Simulation summary

crystal & symmetry & system & theory & remark & result & experimental value \\
\hline
monoclinic CeY$_{3}$S$_{6}$ (100) surface & P2$_{1}$/m, No. 11 & top layer Ce, then S & DFT (r2SCAN) & - & surface energy γ 1.08 J m⁻² & - \\
monoclinic Pr(HF)(BF$_{4}$)$_{2}$F (100) surface & P2$_{1}$/m, No. 11 & top layer F (out of F$_{3}$B), then F, B (out of FB), 2 F, F (out of FB), F$_{2}$B (out of F$_{3}$B) and Pr, from the bulk band edges & hybrid DFT (HSE06) & 4f levels left out & electron affinity 2.51 eV & - \\
monoclinic Lu$_{2}$Ti$_{2}$O$_{7}$ (111) surface & C2/m, No. 12 & top layer O, then O and Lu, from the bulk band edges & hybrid DFT (HSE06) & - & electron affinity 1.88 eV & - \\
orthorhombic CsBF$_{4}$ & Pnma, No. 62 & cesium vacancy migration, ion charge: 1, path: the easiest & HSE06 on a learned potential's paths & - & E$_{mig}$ 0.51 eV & - \\
orthorhombic ordered BaSe$_{0.8}$S$_{0.2}$ (001) surface & Immm, No. 71 & top layer a half-occupied layer of BaSe, then BaS, from the bulk band edges & hybrid DFT (HSE06) & - & VBM depth below vacuum 4.98 eV & - \\
CaPbO3 & Pnma & (001) surface, ending in 2 O over O, from the bulk band edges & hybrid DFT (HSE06) & - & VBM depth below vacuum 6.68 eV & - \\
montroydite (HgO) & Pnma, No. 62 & (010) surface, top layer HgO, then HgO & r2SCAN+rVV10 & - & Hg surface-atom displacement along the outward normal, referenced to the slab center 0.00 angstrom; O surface-atom displacement along the outward normal, referenced to the slab center -0.01 angstrom & - \\
hexagonal La2O3 & P-3m1 & Al on La's site next to N on O's site & DFT (r2SCAN) & - & E$_{b}$ (positive = bound) for (Al$_\text{La}$-N$_\text{O}$)′ formed from Al$_\text{La}^{×}$ + N$_\text{O}$′ 0.17 eV & - \\
β-SnB$_{4}$O$_{7}$ & - & oxygen vacancy (V$_\text{O}$), site 4b at 0.14 0.73 0.77 & hybrid DFT (HSE06) & further charges may be stable & (2+/0) transition level above the valence band 2.28 eV; (2+/0) transition level below the conduction band 2.52 eV & - \\
rhombohedral CaZrO$_{3}$ (10-14) surface & R-3c, No. 167 & top layer O, then CaZrO & DFT (r2SCAN) & - & energy of occupied surface states above the valence band maximum 0.15 eV; half the trace of the surface stress tensor (tensile positive) 0.5 N/m & - \\
VS & Cmcm & (010) surface, ending in S over 2 V & DFT (r2SCAN) & - & theoretical E$_{gap}$ at the surface 0.74 eV & - \\
α-Po & - & - & r2SCAN+rVV10 & - & theoretical band gap 0.00 eV & band gap = 0 eV (metallic, no gap) \\
orthorhombic LaRhO$_{3}$ (001) surface & - & top layer 2 O, then O & DFT (r2SCAN) & - & O surface-atom displacement along the outward normal, referenced to the slab center -0.17 angstrom & - \\
monoclinic Mg$_{5}$CoO$_{6}$ (131) surface & C2/m, No. 12 & top layer Mg$_{5}$CoO$_{6}$, then Mg$_{5}$CoO$_{6}$, from the bulk band edges & hybrid DFT (HSE06) & - & electron affinity 0.57 eV & - \\
orthorhombic V$_{2}$O$_{3}$ (011) surface & Iba2, No. 45 & top layer O, then VO, O and 2 V, from the bulk band edges & hybrid DFT (HSE06) & - & VBM depth below vacuum 5.05 eV & - \\
wurtzite GaN & P63mc & B on Ga's site next to a vacancy of Ga & DFT (r2SCAN) & B_Ga–v_Ga(+2) can rearrange into a lower defect; the host may rearrange around B_Ga–v_Ga(+2); B_Ga–v_Ga can rearrange into a lower defect & (2+/+) double donor level above the valence band -0.47 eV & - \\
K2NiF4-type Sr$_{2}$SnO$_{4}$ & I4/mmm, No. 139 & strontium vacancy (V$_\text{Sr}$) & r2SCAN with HSE06 band edges & - & number of unpaired electrons in the +1 charge state 1; number of unpaired electrons in the 0 charge state 0.00; number of unpaired electrons in the -1 charge state 1; number of unpaired electrons in the -2 charge state 0.00 & - \\
rhombohedral BaCa$_{2}$Mg$_{9}$ (01-12) surface & R-3m, No. 166 & top layer 3 Mg, then Ca & DFT (r2SCAN) & - & Mg surface-atom displacement along the outward normal, referenced to the slab center -0.12 angstrom & - \\
hexagonal NiPt$_{3}$ (10-11) surface & P6$_{3}$/mmc, No. 194 & top layer NiPt, then 2 Pt & DFT (r2SCAN) & - & half the trace of the surface stress tensor (tensile positive) 2.0 N/m & - \\
cubic CoSi$_{2}$ & Fm-3m, No. 225 & diffusion of cobalt-site silver via cobalt vacancies, fluorite-type & DFT (r2SCAN) & - & migration barrier for 3D diffusion 2.44 eV; maximum saddle-point energy of jumps in which the solute moves 2.15 eV & - \\
monoclinic ordered Sr$_{0.2}$Ca$_{0.8}$O (31-2) surface & C2/m, No. 12 & top layer SrCa$_{4}$O$_{5}$, then SrCa$_{4}$O$_{5}$, from the bulk band edges & DFT (r2SCAN) & - & VBM depth below vacuum 4.23 eV & - \\
α-GeTe & R3m & Sn on Te's site & r2SCAN+rVV10 with HSE06 band edges & - & (0/-) acceptor level above the valence band 0.00 eV; (0/-) acceptor level below the conduction band 0.72 eV; (-/2-) double acceptor level above the valence band 0.00 eV; (-/2-) double acceptor level below the conduction band 0.72 eV & - \\
DyPSe3S & P-1 & magnesium atom occupying a dysprosium lattice site (Mg_Dy), in the growth environment that most promotes this defect & r2SCAN+rVV10 with HSE06 band edges & further charges may be stable & defect formation energy of the +3 charge state for E$_{F}$ at the valence band edge 1.25 eV; defect formation energy of the 0 charge state for E$_{F}$ at the valence band edge 1.10 eV; defect formation energy of the -1 charge state for E$_{F}$ at the valence band edge 1.96 eV & - \\
triclinic C$_{24}$H$_{24}$Cl$_{6}$Cu$_{2}$N$_{4}$O$_{8}$ (001) surface & P-1, No. 2 & top layer H (out of CuO$_{2}$H$_{3}$), then C, N, H (out of CH), C (out of CCl), N, CH, C, C, C (out of CCl) and H, from the bulk band edges & hybrid DFT (HSE06) & - & VBM depth below vacuum 6.89 eV & - \\